{"compound": "CaMn2O8", "space_group": "P-3m1", "method": "r²SCAN+rVV10", "average volume per atom [Å^3/atom]": 14.0}